| crystal | space group | system | functional | remark | result |
|---|---|---|---|---|---|
| YNbSi | I4/mmm | (100) surface, 7.9 Å film | vdW-DF2 | doubtful: it includes the strain energy of another functional's geometry | surface energy 1.60 J/m² |
| AlMn₂ | I4/mmm, #139 | - | PET-OMat-S (machine-learned potential) | without LO-TO splitting | top optical phonon 388 cm⁻¹ |
| In₂Ti₆N(101̄0) | P3̄m1, #164 | d_slab = 15.3 Å | r2SCAN+D3(BJ)-ATM | - | surface energy 1.95 J/m² |
| Ag2In2GeO6 | C2/m | (010) surface, 9.5 Å film | HISS | - | ionization potential 5.62 eV |
| Sr₂SbBr(100) | I4₁/amd, #141 | d_slab = 9.7 Å | HSE06 | - | computed band gap 1.70 eV |
| wurtzite-derived Mg₂SbN₃(100) | Cmc2₁, #36 | d_slab = 5.1 Å | PBEsol | - | surface energy 1.35 J/m² |
| BiAg₃Te₄ | C2/m, #12 | phosphorus replacing tellurium (next to 4 Ag and 2 Bi), site fraction 1/12 | HISS | - | density of states within about 0.4 eV of the Fermi level 0.368 states/eV per atom |
| LaH₆P₃O₁₂ | P3, #143 | arsenic replacing phosphorus, site fraction 1/9 | r2SCAN | doubtful: the cell isn't fully relaxed | substitution energy 3.98 eV |
| CuPt₅ | P4/mmm, #123 | - | PBEsol | - | density of states within about 0.2 eV of the Fermi level 1.538 states/eV per atom |
| TaCrN | P31m | - | HISS | - | computed band gap 0.00 eV |
| SnInCu | F4̄3m, #216 | gallium replacing indium, x_Ga = 25% | PBEsol | doubtful | density of states within about 0.4 eV of the Fermi level 0.337 states/eV per atom |
| AlPd₅Y | P4/mmm, #123 | - | r2SCAN+rVV10 | - | density of states within about 0.4 eV of the Fermi level 0.347 states/eV per atom |
| V₄Cu₃AgO₁₂ | Im3̄, #204 | neutral vanadium-on-copper antisite defect, 40-atom supercell, elemental reference states | PBEsol | - | defect formation energy -3.62 eV |
| WNbS₃Te | Pm, #6 | neutral tungsten monovacancy, 36-atom supercell, elemental reference states | r2SCAN+D3(BJ) | - | defect formation energy 4.17 eV |
| AgMgSr(100) | Pnma, #62 | d_slab = 7.7 Å | vdW-DF-cx | - | work function 2.74 eV |
| Zn₂CdMg₃Te₆ | Cm, #8 | neutral magnesium monovacancy (site 1 of 3), 36-atom supercell, elemental reference states | PET-MAD-S 1.6 (machine-learned potential) | - | defect formation energy 3.48 eV |
| AlGa₂Ru₃ | - | thin film exposing the (010) face, ~13 Å thick ({110} of the parent cubic lattice) | HISS | - | work function 4.79 eV |
| monoclinic TbHO₂(010) | - | d_slab = 3.6 Å | GAM | doubtful: it includes the strain energy of another functional's geometry | surface energy 0.55 J/m² |
| Ni₄IrCa₂Sb₃ | C222, #21 | - | r2SCAN | - | lattice constant a 5.929 Å; lattice constant b 5.935 Å; lattice constant c 10.46 Å |
| polar orthorhombic ZrO₂(110) | - | d_slab = 7.3 Å | HSEsol | - | ionization potential 6.79 eV |
| Sn₂S₃Te | C2/m, #12 | free-standing 2D crystal, 1 layer thick | HSE06+D3 | - | cleavage energy 0.21 J/m² |
| Ni₂CoW(100) | I4/mmm, #139 | d_slab = 7.0 Å | HSE03 | doubtful: the cells may be in different spin or electronic states, so their differences needn't come from the stated change | density of states within about 0.2 eV of the Fermi level 0.562 states/eV per atom |
| Mo₂S₃Te | P2/m, #10 | free-standing 2D crystal, 3L | r2SCAN+D3(BJ) | doubtful | ionization potential 5.54 eV |
| MnB2TiO6 | R-3 | neutral H interstitial, 40-atom cell, from the pure elements | HSE06 | doubtful: it includes the strain energy of another functional's geometry | defect formation energy 1.01 eV |